tetragonal Hf₃WO₈ in P4̄m2, No. 115; LDA (remark: doubtful: it includes the strain energy of another functional's geometry); formation energy: -3.41 eV per atom
Pt5Au in Cmmm; r2SCAN; density of states within about 0.2 eV of the Fermi level: 1.278 states/eV per atom
Ba2WCuO6 in I4/mmm, +2% biaxial strain in the (001) plane; HSE06; largest spin moment on one atom: 0.790 μB
cubic perovskite SrNbO₃ in Pm3̄m, No. 221, under 15 GPa; HSE06; density of states within about 0.2 eV of the Fermi level: 0.157 states/eV per atom
tetragonal Ti₈V in I4/mmm, No. 139; PBEsol; computed band gap: 0.00 eV
monoclinic InGaAl₈As₄P₆ in Pm, No. 6, ε_biax = +0.75% in the (001) plane; PBEsol; volume: 22.1 Å³ per atom
orthorhombic Ni₂Cu₂Sn₃ in Amm2, No. 38; HSE06; formation energy: 0.04 eV per atom
cubic LiScPdGe in P4̄3m, No. 215, -1.5% biaxial strain in (111), no Poisson relaxation; r2SCAN; density of states within about 0.4 eV of the Fermi level: 0.436 states/eV per atom; energy relative to the unstrained cell: 4.947 meV/atom; mean in-plane stress, positive in tension: -3.198 GPa
orthorhombic SnSi₂O₆ in C222, No. 21, ε_biax = -1.2% in the (001) plane; r2SCAN; electron effective mass: 0.62 electron masses
cubic Mg₂SnSe₄ in Fd3̄m, No. 227; LAK; computed band gap: 0.33 eV
orthorhombic Co₃Pt₅ in Cmmm, No. 65, without spin polarization; r2SCAN; lattice constant a: 7.656 Å; lattice constant b: 7.438 Å; lattice constant c: 3.785 Å; density: 17.75 g/cm³; mean distance to the nearest neighbour: 2.606 Å
AgAu3In4O8 in Imm2; r2SCAN (remark: doubtful: the gap is so narrow that the bands may be inverted); electron effective mass: 0.44 electron masses
cubic YSn₃; PBEsol; volume: 25.1 Å³ per atom
HfPtTe4 in P2/m; r2SCAN+D3(BJ); mean distance from the Hf site to its 6 nearest neighbours: 2.870 Å
CdSnSeTe, 2D sheet, biaxially strained in plane by -1%; WC (remark: doubtful); ionization energy: 4.67 eV
orthorhombic GeSn₃TeSe₃ in Imma, No. 74, Imma-ordered, unlike-pair fraction 50%; PET-OMAD-S (machine-learned potential); formation energy: -0.32 eV per atom